Calculated properties

Crystal	System	Theory	Remark	O 1s binding energy shift without final-state effects, relative to the O average in the defect-free film [eV]	Change in the atom's initial-state O 1s binding energy on introducing the defect [eV]
amorphous InGaZnO4 (cooled at 3 K/ps)	O atom (bonded to 2 In and 2 Ga; 3.84 Å from the defect) at interstitial H (charge -1; as a hydroxyl; nearest metals Ga at 2.4 Å, Ga at 2.5 Å, Zn at 2.5 Å, Ga at 2.6 Å and In at 2.7 Å)	r²SCAN	not checked against measurements; a learned potential made the glass; metals trap two of the electrons, and in HSE06 such forms are almost never as stable as charge +1; includes a lasting rearrangement of the glass; without the cell's charged background, about 0.2 eV higher per unit of positive charge; with the core hole its sign may differ	0.16	-0.15